Calculated properties

| compound | symmetry | functional | remark | magnetization M [μB/atom] |
|---|---|---|---|---|
| Lu3As2Te | Immm | r2SCAN+rVV10 | - | 0.00 |
| Li2BaMg2Si2 | R-3m | r2SCAN | - | 0.00 |
| Nb2In7C | P-3m1 | r2SCAN | - | 0.00 |
| Mg2Au2Al | I4mm | r2SCAN | - | 0.00 |
| NaCa2IO6 | P21/c | r2SCAN | - | 0.00 |
| RbPdH3 | Pm-3m | r2SCAN | - | 0.00 |
| BiBr2F | Cmcm | optB86b-vdW | - | 0.00 |
| Tl3NbO4 | P321 | r2SCAN | - | 0.00 |
| RbGeCl3 | R3c | r2SCAN | - | 0.00 |
| SrLaOs2N4 | I4/mmm | PBEsol | - | 0.00 |
| sodium orthosilicate (Na4SiO4) | P-1 | r2SCAN | - | 0.00 |
| LiSnS2 | R-3m | r2SCAN+rVV10 | - | 0.00 |
| Ga3O3(AsO4) | R3m | HSE06 | - | 0.00 |
| Na2YInO4 | R-3m | r2SCAN+rVV10 | - | 0.00 |
| InAlS2 | I4/mcm | r2SCAN+rVV10 | - | 0.00 |
| Tc3O8F5 | P-1 | r2SCAN+rVV10 | - | 0.00 |
| Zr2TiIn | P4/mmm | PBE | - | 0.00 |
| CsAuF2 | P4/mmm | r2SCAN | - | 0.00 |
| CoNi3Be4 | Im-3m | r2SCAN | - | 0.00 |
| Nb2Ni | I4/mcm | r2SCAN | - | 0.00 |
| Rb2P3 | Fmmm | r2SCAN | - | 0.00 |
| sodium metasilicate (Na2SiO3) | Cmc21 | r2SCAN+rVV10 | - | 0.00 |
| TaNb2GaB4 | P-6m2 | r2SCAN | - | 0.00 |
| LaC8 | P6/mmm | r2SCAN | - | 0.00 |
| Zr7F26 | Ibam | r2SCAN | the magnetic order is undecided | 0.00 |
| Ca3Cu2O4Br2 | I4/mmm | optB86b-vdW | - | 0.00 |
| Ca4AsCl5 | P-3m1 | r2SCAN | - | 0.00 |
| ZrGeSb | Pnma | r2SCAN | - | 0.00 |
| Ba3Hg3Si2O8 | C2/m | r2SCAN+rVV10 | - | 0.00 |
| BaIn2Po4 | I-4 | r2SCAN+rVV10 | - | 0.00 |
| Mg3InSb3 | P63mc | r2SCAN | - | 0.00 |
| La4O4TeS | P4/mmm | r2SCAN+rVV10 | - | 0.00 |